Calculated properties

| Formula | Space group | System | Theory | Remark | Quadrupole coupling eQVzz/h of ⁹¹Zr [MHz] |
|---|---|---|---|---|---|
| monoclinic zirconium oxide | - | Y-vacancy pair (YZr–VO), charge 0, spin 1/2, on the O site with 3 Zr at a mean 2.09 Å, about C1 symmetry, nucleus: Zr with 7 O at 2.06 to 2.27 Å, 3.4 Å from the atom with the most spin | DD-PBE0 on HSE06 geometries | not checked against measurements | -27.0 |
| hafnium zirconate | Pc | F-Y pair (FO–YHf), polar orthorhombic phase, Hf and Zr in alternate (001) planes, charge -1, spin 1/2, on the O site with 1 Hf and 2 Zr at a mean 2.11 Å, about C1 symmetry, nucleus: Zr with 7 O at 2.07 to 2.21 Å, 3.31 Å from the atom with the most spin | PBEsol on HSE06 geometries | not checked against measurements; this charge is never the stable one | 14.1 |